First-principles data

| compound | symmetry | system | method | remark | energy of formation [eV] |
|---|---|---|---|---|---|
| MoZn3 | Pm-3m | neutral Mo-on-Zn antisite, 32-atom cell, Zn-rich | DFT-LDA | doubtful: it includes the strain energy of another functional's geometry | 1.64 |
| hexagonal LaCoNi | P-6m2 | neutral Co antisite on the La site (CoLa), 24-atom cell, from the pure elements | vdW-DF2 | doubtful: it includes the strain energy of another functional's geometry | 2.90 |
| TaMo2 | P-3m1 | neutral Mo vacancy (next to 8 Mo), 36-atom cell, Mo-rich | r2SCAN+SOC | doubtful: it includes the strain energy of another functional's geometry | 4.77 |
| monoclinic ordered Hf1.5Zr0.5N | C2/m | neutral H interstitial (H(i)), 36-atom cell, from the pure elements | mBEEF | doubtful: it includes the strain energy of another functional's geometry | -1.05 |
| trigonal KAg3CdC6N6 | P312 | neutral C vacancy (VC), 34-atom cell, from the pure elements | DFT (r2SCAN) | doubtful: it relaxed to a cell whose proportions differ from the given one's by over 8% | 3.35 |
| trigonal Mg3Y3IrCuZn | P3 | neutral Mg antisite on the Y site (MgY), 27-atom cell, from the pure elements | MS-B86bl | doubtful: it includes the strain energy of another functional's geometry | 0.89 |
| tetragonal La2Pd4Zn3In | P-4m2 | neutral La vacancy (VLa), 30-atom cell, from the pure elements | r2SCAN+SOC | doubtful: it includes the strain energy of another functional's geometry | 3.71 |
| trigonal FeCo8Ni3 | P-31m | neutral Ni antisite on the Co site (NiCo) (next to 8 Co, 1 Fe and 3 Ni), 36-atom cell, from the pure elements | DFT (PBEsol) | - | -0.03 |
| cubic Ba2ZrPdO6 | Fm-3m | neutral Zr vacancy (VZr), 40-atom cell, from the pure elements | DFT (PBEsol) | - | 13.71 |
| tetragonal Ca3MgAg2 | P4/mmm | neutral Mg vacancy (VMg), 24-atom cell, from the pure elements | hybrid DFT (HSE06) | doubtful: it includes the strain energy of another functional's geometry | 0.65 |
| orthorhombic Ta2O5 | Cmmm | neutral K interstitial (K(i)), 28-atom cell, from the pure elements | hybrid DFT (HSE06) | doubtful: it includes the strain energy of another functional's geometry | -0.67 |
| orthorhombic ordered Sn0.5Ge0.5InP2 | Fmm2 | neutral P vacancy (VP) (site 1 of 2), 32-atom cell, from the pure elements | DFT (r2SCAN) | doubtful | 0.39 |
| monoclinic Mo8P5 | Pm | neutral Mo vacancy (VMo) (site 5 of 8), 26-atom cell, Mo-rich | DFT-LDA | doubtful: it includes the strain energy of another functional's geometry | 1.76 |
| Hf4BN3 | Pm-3m | neutral B vacancy, 32-atom cell, from the pure elements | DFT (PBEsol) | - | 0.92 |
| tetragonal PtNi5Al6 | P4/mmm | neutral Ni vacancy (VNi) (site 3 of 3), 48-atom cell, from the pure elements | PET-OMat-S (machine-learned potential) | - | 1.21 |
| filled β-Mn-type Mo3Ni2N | - | neutral H interstitial (H(i)), 24-atom cell, from the pure elements | WC | doubtful: it includes the strain energy of another functional's geometry | 0.01 |
| monoclinic Sr3LaPt8 | Cm | neutral Pt vacancy (VPt) (site 1 of 4), 36-atom cell, from the pure elements | r2SCAN+D3(BJ)+SOC | doubtful: it includes the strain energy of another functional's geometry | 2.44 |
| tetragonal KCaAs | P4/nmm | neutral K vacancy (VK), 24-atom cell, from the pure elements | DFT (r2SCAN) | - | 2.28 |
| trigonal Bi2Sb4Se3Te6 | P3m1 | neutral Bi vacancy (VBi) (next to 3 Se and 3 Te), 45-atom cell, from the pure elements | HSE06+D3(BJ) | doubtful: it includes the strain energy of another functional's geometry | 2.97 |
| triclinic ZnIn2SSe3 | P1 | neutral Se antisite on the S site (SeS), 35-atom cell, from the pure elements | PET-OMat-S (machine-learned potential) | - | 0.07 |
| monoclinic ZrVO4F | C2/m | neutral F vacancy (Vac(F)), 28-atom cell, from the pure elements | hybrid DFT (HSE06) | doubtful: it includes the strain energy of another functional's geometry | 3.94 |
| tetragonal LiVN2 | I-42d | neutral Li vacancy (Vac(Li)), 40-atom cell, from the pure elements | DFT (PBEsol) | doubtful | 4.17 |
| tetragonal Sc4Co3Ga | P4/mmm | neutral Co vacancy (VCo) (site 1 of 2), 32-atom cell, from the pure elements | DFT (PBEsol) | - | 1.08 |
| cubic LiScRhSb | F-43m | neutral Rh antisite on the Li site (RhLi), 64-atom cell, from the pure elements | hybrid DFT (HSE06) | doubtful: it includes the strain energy of another functional's geometry | 0.55 |